Compound & Space group & Theory & Total magnetic moment per atom [μ_B/atom] \\
\hline
Y2AlSi2 & Immm & r2SCAN meta-GGA & 0.0 \\
triclinic Cu$_{3}$YO$_{6}$ & P$\bar{1}$ & r2SCAN meta-GGA & 0.0 \\